Simulation summary

Ce2CoRu (Pmmn) / r²SCAN / Ce 5d electron count per atom (filled states) 2.6 / DOS-weighted average of E − EF over occupied Ce 5d states -2.40 eV / Ce 4f electron count per atom (filled states) 1.1 / DOS-weighted average of E − EF over occupied Ce 4f states -1.73 eV / Co 3d electron count per atom (filled states) 7.8 / DOS-weighted average of E − EF over occupied Co 3d states -2.41 eV